BiMoN3 in No. 40, uniaxial strain ε = +2% along [100]; vdW-DF3-opt2; reciprocal of the direction-averaged inverse hole effective mass 0.487 m_e
Ti3Pd3Ge2Si in No. 44; DFT-PBEsol; reciprocal of the direction-averaged inverse hole effective mass 0.866 m_e
KLiMnCl6 in No. 149; DFT (r2SCAN) (remark: doubtful); reciprocal of the direction-averaged inverse hole effective mass 4.355 m_e
Cd2Mn2SSe3 in No. 1, under uniaxial strain of +2.4% in the [001] direction, other dimensions fixed; DFT (r2SCAN); reciprocal of the direction-averaged inverse hole effective mass 0.682 m_e; highest spin magnetic moment among all atomic sites 4.411 μB; energy relative to the unstrained structure 3.441 meV per atom; uniaxial stress σ (positive in tension) 1.756 GPa
Si3Ge5 in No. 160, +1.5% equibiaxial strain in (0001); DFT-PBEsol (remark: doubtful: the gap is so narrow that the bands may be inverted); reciprocal of the direction-averaged inverse hole effective mass 0.139 m_e
Sb2TeO6 in No. 64; TASK; reciprocal of the direction-averaged inverse hole effective mass 1.700 m_e; median energy of optical excitations 7.932 eV
BiNbO4 in No. 36, under uniaxial strain of +2% in the [010] direction, other dimensions fixed; DFT-PBEsol; reciprocal of the direction-averaged inverse hole effective mass 1.429 m_e; energy relative to the unstrained structure 1.363 meV per atom; uniaxial stress σ (positive in tension) 1.998 GPa
Sr3Ga3Ge2TaO14 in No. 150, +3% equibiaxial strain in (0001); r2SCAN+D3(BJ) (remark: doubtful); reciprocal of the direction-averaged inverse hole effective mass 3.023 m_e